Task: estimate the DFT-r2SCAN result for a dilute Cl impurity in Zr2TiN3 (space group #71).
Answer: ΔH_sol(Cl on N site) 0.90 eV, solution energy of Cl on the N site at saturation 3.43 eV and misfit volume of substitutional chlorine on the nitrogen sublattice 11.6 Å³

Task: estimate the DFT-r2SCAN result for a dilute Cl impurity in HfZr4N6 (space group #63).
Answer: ΔH_sol(Cl on N site) -0.15 eV, solution energy of Cl on the N site at saturation 2.32 eV and misfit volume of substitutional chlorine on the nitrogen sublattice 11.7 Å³

Task: estimate the DFT-r2SCAN result for a dilute Cl impurity in Nb3N (space group #62).
Answer: ΔH_sol(Cl on N site) 1.15 eV, solution energy of Cl on the N site at saturation 3.36 eV and misfit volume of substitutional chlorine on the nitrogen sublattice 10.2 Å³

Q: What does DFT-r2SCAN give for a dilute Cl impurity in InHf3N2 (space group #194)?
A: The ΔH_sol(Cl on N site) is 0.75 eV, the solution energy of Cl on the N site at saturation is 3.33 eV and the misfit volume of substitutional chlorine on the nitrogen sublattice is 11.8 Å³.